DFT results

Q: What does PBEsol ΔSCF on r2SCAN+rVV10 geometries give for a surface Ti atom (bonded to 5 N, and to Cl of the adsorbate; 0.1 Å below the adsorbate-free surface's top heavy atom; one of 4 alike) beside intact adsorbed SiCl4 on bare TiN(100) (coverage 0.86 per nm²) (remark: its lab check passed, but had no case like this; its calibration, in a metal, may not carry over; at best metastable, as a reacted form is lower)?
A: The binding energy Eb of the titanium 2p3/2 level with respect to the Fermi energy after calibration to one experimental line is 454.77 eV.

Task: estimate the RPBE ΔSCF on r2SCAN+rVV10 geometries result for a surface Ti atom (bonded to H and 8 Si; level with the adsorbate-free surface's top heavy atom) beside intact adsorbed SiH2Cl2 on bare C54-TiSi2(001) (coverage 0.64 per nm²) (remark: its lab check passed, but had no case like this; the thin slab distorts; the surface is metastable, as it has a lower form; its calibration, in a metal, may not carry over; at best metastable, as a reacted form is lower).
Answer: binding energy Eb of the titanium 2p3/2 level with respect to the Fermi energy after calibration to one experimental line 453.91 eV

Q: What does r2SCAN ΔSCF on r2SCAN+rVV10 geometries give for a Ti atom (bonded to 4 Cl, and to 2 O of the surface) of intact adsorbed TiCl4 on amorphous Al₂O₃ with 7.2 OH groups/nm² (adsorbate coverage of 0.90 per nm²) (remark: its lab check passed, but had no case like this; one small patch, and a learned potential made the glass; the surface is metastable, as it has a lower form; its calibration, in a metal, may not carry over; less sure, as electrons probably drifted into a level that the hole pulls down; less sure for a transition metal in a compound)?
A: The Ti 2p3/2 binding energy (referenced to the vacuum level of the adsorbate-free surface, calibrated to one measured line) is 463.24 eV.

Q: What does PBEsol ΔSCF on r2SCAN+rVV10 geometries give for a surface Ti atom (bonded to 4 O, and to F of the adsorbate; 0.8 Å below the adsorbate-free surface's top heavy atom) beside reacted MoF6 (split into F5Mo (on O and Ti) and F (on Ti)) on pristine (101) facet of anatase TiO₂ (adsorbate coverage of 0.86 per nm²) (remark: its lab check passed, but had no case like this; its calibration, in a metal, may not carry over; other products may be lower; less sure, as electrons probably drifted into a level that the hole pulls down; less sure for a transition metal in a compound)?
A: The Ti 2p3/2 binding energy (referenced to the vacuum level of the adsorbate-free surface, calibrated to one measured line) is 463.12 eV.

Task: estimate the RPBE ΔSCF on r2SCAN+rVV10 geometries result for a Ti atom (bonded to 4 Cl, and to 2 Ir of the surface) of intact adsorbed TiCl4 on Ir(111) (clean surface) (adsorbate coverage of 0.98 per nm²) (remark: its lab check passed, but had no case like this; its calibration, in a metal, may not carry over; less sure for a transition metal in a compound).
Answer: binding energy Eb of the titanium 2p3/2 level with respect to the Fermi energy after calibration to one experimental line 455.17 eV

Task: estimate the PBEsol ΔSCF on r2SCAN geometries result for a Ti atom (bonded to 3 N at 2.08 to 2.23 Å, 1 C at 2.09 Å and 2 O at 2.18 to 2.19 Å; bonded to the added C; in the electrode's outer plane that the polarization points away from) at C on O's site (1.4 Å outside the electrode's outer plane that the polarization points away from) in a stack of orthorhombic Hf0.5Zr0.5O2 between TiN(111) electrodes with 5.6 more O per nm² (remark: atoms' shifts narrowly missed their lab check; one small model of the interface; the oxide has a head-to-head domain wall).
Answer: binding energy of the titanium 2p3/2 core level from the Fermi energy, calibrated using one experimental line 455.48 eV, shift in the titanium 2p binding energy from its average in the interior of the electrode in the structure without the defect -0.11 eV, Ti 2p core-level shift in the initial-state approximation, relative to the average for atoms inside the electrode in the absence of the defect -0.05 eV and screening contribution to the Ti 2p binding-energy shift, referenced to the average inside the electrode of the defect-free stack -0.06 eV

Task: estimate the PBEsol ΔSCF on r2SCAN geometries result for a Ti atom (bonded to 1 O at 1.76 Å and 5 N at 2.04 to 2.31 Å; bonded to the added O; in the electrode's outer plane) at interstitial O (1.8 Å into the monoclinic ZrO2(010) from the electrode's outer plane) in a stack of monoclinic ZrO₂(010) sandwiched between TiN(001) electrodes with an excess of 5.5 O atoms/nm² (remark: atoms' shifts narrowly missed their lab check; one small model of the interface; includes a wider rearrangement of the stack).
Answer: binding energy of the titanium 2p3/2 core level from the Fermi energy, calibrated using one experimental line 456.17 eV, shift in the titanium 2p binding energy from its average in the interior of the electrode in the structure without the defect 0.68 eV, Ti 2p core-level shift in the initial-state approximation, relative to the average for atoms inside the electrode in the absence of the defect 0.11 eV and screening contribution to the Ti 2p binding-energy shift, referenced to the average inside the electrode of the defect-free stack 0.57 eV

Q: What does PBEsol ΔSCF on r2SCAN+rVV10 geometries give for a Ti atom (bonded to 4 N, and to Co of the surface) of intact adsorbed Ti(NMe2)4 on uncovered (111) face of CoSi₂ with a terminal silicon–cobalt–silicon trilayer (adsorbate coverage of 0.91 per nm²) (remark: its lab check passed, but had no case like this; its calibration, in a metal, may not carry over; less sure for a transition metal in a compound)?
A: The binding energy Eb of the titanium 2p3/2 level with respect to the Fermi energy after calibration to one experimental line is 455.18 eV.

Task: estimate the r2SCAN ΔSCF result for a Ti atom (bonded to 1 O at 1.85 Å and 5 N at 2.12 to 2.25 Å; in the electrode's outer plane against the amorphous SiO2) in a stack of amorphous HfO2 and amorphous SiO2 between TiN(001) electrodes with 1.7 more O per nm² (remark: atoms' shifts narrowly missed their lab check; one small model of the interface).
Answer: binding energy of the titanium 2p3/2 core level from the Fermi energy, calibrated using one experimental line 455.99 eV and XPS binding-energy shift of Ti 2p referenced to the average line in the electrode's interior 0.86 eV

Q: What does PBEsol ΔSCF on r2SCAN+rVV10 geometries give for a Ti atom (bonded to 4 N) of gaseous tetrakis(diethylamido)titanium (Ti(NEt2)4) (free molecule) (remark: its calibration, in a metal, may not carry over; less sure for a transition metal in a compound)?
A: The Ti 2p3/2 BE (vs. E_vac, one-point calibration to experiment) is 460.13 eV.

Task: estimate the PBEsol ΔSCF on r2SCAN geometries result for a Ti atom (bonded to 5 N at 2.01 to 2.24 Å and 1 O at 2.19 Å; in the electrode's outer plane) in a stack of TiN(001)/HfO₂(010)/TiN(001) heterostructure with HfO₂ in the monoclinic phase (remark: atoms' shifts narrowly missed their lab check; one small model of the interface; the stack has a lower, rebuilt form).
Answer: binding energy of the titanium 2p3/2 core level from the Fermi energy, calibrated using one experimental line 455.56 eV, XPS binding-energy shift of Ti 2p referenced to the average line in the electrode's interior 0.04 eV, initial-state Ti 2p binding-energy shift with respect to the average line position in the electrode interior 0.04 eV and final-state term of ΔEB(Ti 2p) relative to the mean EB in the electrode interior 0.00 eV

Task: estimate the RPBE ΔSCF on r2SCAN+rVV10 geometries result for a Ti atom (in C6H18N3Ti; bonded to 3 N, and to 2 O of the surface) of the adsorbed product of the step Ti(NMe2)4 → Ti(NMe2)3* + NMe2* on Ru(0001)-p(2×2)-O (θ = 1/4, hcp sites) (adsorbate coverage of 0.99 per nm²) (remark: its lab check passed, but had no case like this; its calibration, in a metal, may not carry over; the product may have lower forms; less sure for a transition metal in a compound).
Answer: binding energy Eb of the titanium 2p3/2 level with respect to the Fermi energy after calibration to one experimental line 455.27 eV